Calculated properties

[LAK on r²SCAN geometries] amorphous Ga-Zn oxide (Ga:Zn = 5:1), Ga atom (bonded to 5 O; 3.31 Å from the defect) at an O vacancy with one H 3.9 Å away (charge -1; as H on metal; the missing O was bonded to 2 Ga and 2 Zn; the metals nearest to the vacant site are Ga at 1.4 Å, Ga at 1.7 Å, Ga at 2.1 Å, Ga at 3.0 Å and Ga at 3.6 Å) (remark: such values missed their lab check; a learned potential made the glass; metals trap two of the electrons): ⁷¹Ga QCC (C_Q) = -31.0 MHz
[r²SCAN with semicore states] amorphous indium gallium oxide with an atomic In:Ga ratio of 1:2, Ga atom (bonded to 4 O at 1.83 to 1.87 Å), non-defective cell, melt-quench realization 5 (remark: such values missed their lab check; a learned potential made the glass): ⁷¹Ga QCC (C_Q) = 28.0 MHz
[LAK on r²SCAN geometries] amorphous indium gallium oxide with an atomic In:Ga ratio of 2:1, Ga atom (bonded to 4 O; 3.48 Å from the defect) at an O vacancy (charge 0; the missing O was bonded to 4 In; nearest metals In at 1.7 Å, In at 1.9 Å, In at 2.3 Å, In at 2.4 Å and Ga at 3.5 Å) (remark: such values missed their lab check; a learned potential made the glass; it may ionize in a larger cell; the sign means little, as η is near 1): ⁷¹Ga QCC (C_Q) = -19.2 MHz
[HSE06 on r²SCAN geometries] amorphous gallium zinc oxide with an atomic Ga:Zn ratio of 1:1, Ga atom (bonded to 4 O; to 5 O without the defect; 3.20 Å from the defect) at interstitial H (charge -1; as H on metal; nearest metals Zn at 1.6 Å, Zn at 1.8 Å, Ga at 3.1 Å, Ga at 3.2 Å and Zn at 3.3 Å) (remark: such values missed their lab check; a learned potential made the glass; usually not the lowest form at this charge): ⁷¹Ga QCC (C_Q) = 35.9 MHz
[LAK on r²SCAN geometries] amorphous gallium zinc oxide with an atomic Ga:Zn ratio of 2:1, Ga atom (bonded to 4 O; 2.96 Å from the defect) at interstitial H (charge -1; as H on metal; nearest metals Zn at 1.6 Å, Zn at 1.7 Å, Zn at 2.8 Å, Ga at 3.0 Å and Zn at 3.1 Å) (remark: such values missed their lab check; a learned potential made the glass; usually not the lowest form at this charge): ⁷¹Ga QCC (C_Q) = 13.0 MHz
[LAK on r²SCAN geometries] Ga2O3 in the amorphous phase, Ga atom (bonded to 6 O; 3.13 Å from the defect) at an O vacancy (charge +2; the missing O was bonded to 3 Ga; nearest metals Ga at 2.1 Å, Ga at 2.1 Å, Ga at 2.2 Å, Ga at 3.1 Å and Ga at 3.1 Å) (remark: such values missed their lab check; a learned potential made the glass): ⁷¹Ga QCC (C_Q) = 10.3 MHz
[HSE06 on r²SCAN geometries] amorphous indium gallium oxide with an atomic In:Ga ratio of 1:5, Ga atom (bonded to 4 O; 3.52 Å from the defect) at an O vacancy holding two H (charge +2; as one H on metal and a hydroxyl; the missing O was bonded to 3 Ga; nearest metals Ga at 1.9 Å, Ga at 1.9 Å, Ga at 3.1 Å, Ga at 3.8 Å and Ga at 3.9 Å) (remark: such values missed their lab check; a learned potential made the glass; the sign means little, as η is near 1): ⁷¹Ga QCC (C_Q) = -19.5 MHz
[HSE06 on r²SCAN geometries] amorphous InGaZnO4 of low density (5.53 g/cm³), Ga atom (bonded to 4 O; 2.65 Å from the defect) at interstitial H (charge -1; as H on metal; nearest metals Ga at 1.5 Å, Ga at 2.7 Å, Ga at 2.8 Å, Ga at 3.2 Å and Zn at 3.3 Å) (remark: such values missed their lab check; a learned potential made the glass; usually not the lowest form at this charge; includes a lasting rearrangement of the glass): ⁷¹Ga QCC (C_Q) = -22.3 MHz
[r²SCAN with semicore states] amorphous mixed oxide of indium, gallium and zinc in the atomic proportions 1:4:1, Ga atom (bonded to 5 O at 1.83 to 2.18 Å), non-defective cell, melt-quench realization 5 (remark: such values missed their lab check; a learned potential made the glass): ⁷¹Ga QCC (C_Q) = 20.6 MHz
[r²SCAN] amorphous mixed oxide of indium, gallium and zinc in the atomic proportions 3:2:1, Ga atom (bonded to 4 O; 3.09 Å from the defect) at an O vacancy holding two H (charge 0; as two H on metals; the missing O was bonded to 1 In, 1 Ga and 1 Zn; nearest metals Ga at 1.8 Å, Zn at 1.9 Å, In at 2.2 Å, Ga at 3.2 Å and Ga at 3.5 Å) (remark: such values missed their lab check; a learned potential made the glass): ⁷¹Ga QCC (C_Q) = -18.0 MHz, quadrupolar asymmetry = 0.46
[r²SCAN with semicore states] amorphous mixed oxide of indium, gallium and zinc in the atomic proportions 2:3:1, Ga atom (bonded to 5 O at 1.89 to 1.99 Å), non-defective cell, melt-quench realization 3 (remark: such values missed their lab check; a learned potential made the glass): ⁷¹Ga QCC (C_Q) = 24.8 MHz